Computed values

| Formula | Symmetry | Functional | Remark | Bulk modulus B [GPa] | lab value |
|---|---|---|---|---|---|
| Cs1 O4 Rb2 Tc1 | #121 | SG4 | - | 27 | - |
| Sn4Se3S2 | Cm | MACE-MPA-0 (machine-learned potential) | - | 41 | - |
| Hf2 N2 Se1 | #194 | PBEsol | - | 169 | - |
| Ni5 Pt4 | #139 | SevenNet-0 (machine-learned potential) | - | 223 | - |
| Cr1 Cu2 Ti6 V6 | #69 | MACE-MPA-0 (machine-learned potential) | - | 121 | - |
| Cu7 Pd2 | #162 | PBEsol | - | 176 | - |
| Al1 Hf2 Pt2 Sb1 | #122 | r²SCAN | - | 154 | - |
| Cu4 La1 S4 Te4 Y3 | #1 | HSE06 | - | 66 | - |
| Fe6 Ni5 Pd1 | #65 | MACE-MPA-0 (machine-learned potential) | - | 175 | - |
| CsMnBr3 | P63/mmc | HISS | not the ground state | 13 | - |
| Ca2 Ni1 Pd1 Sr6 | #38 | HSE06 | - | 16 | - |
| Fe8 Mn1 | #139 | MEAM (force field) | - | 168 | - |
| Au1 P1 Sr1 | #36 | r²SCAN | - | 45 | - |
| bcc Li | - | AM05 | - | 13 | bulk modulus 11.8 GPa (bcc) |
| Ti6CoCu5 | Cmm2 | MACE-MPA-0 (machine-learned potential) | - | 147 | - |
| S6 Se1 Te1 Y8 | #71 | PET-MAD-S 1.6 (machine-learned potential) | - | 83 | - |
| Pd1 Rb2 S1 Se1 | #44 | PBEsol | - | 32 | - |
| Nb2ZnAl3 | P63/mmc | PBEsol | - | 152 | - |
| Pt2Co2SiGe | P4mm | SevenNet-l3i5 (machine-learned potential) | - | 204 | - |
| Ge1 Hf1 O8 Si1 Zr1 | #119 | HSE06 | - | 227 | - |
| Cs3 K2 Rb1 S6 | #44 | r²SCAN | - | 14 | - |
| Ag3 As1 Se4 | #31 | PBEsol | - | 42 | - |
| Ir1 Pd1 Ru1 | #156 | PBEsol | - | 300 | - |
| Mg1 Sc3 Sn1 Zr3 | #6 | r²SCAN | - | 76 | - |
| Ge1 In1 Ni1 | #216 | PBEsol | - | 104 | - |
| B1 Rh4 Sc2 Zn2 | #139 | HISS | - | 168 | - |
| Ir1 O5 Ti2 | #12 | MACE-MPA-0 (machine-learned potential) | doubtful: the cell is unstable against strain in DFT | 154 | - |
| Al3 Au3 S5 Se1 | #8 | HSE06 | - | 82 | - |
| Hg2 Mg1 S1 Se2 | #1 | PET-MAD-S 1.6 (machine-learned potential) | - | 49 | - |
| Pt1 Se4 Te1 | #2 | r2SCAN+D3(BJ) | - | 36 | - |
| Fr2 Li1 Na3 P2 | #6 | PBEsol | - | 17 | - |
| SrAl2Ge2O8 | P-3 | PBEsol | - | 89 | - |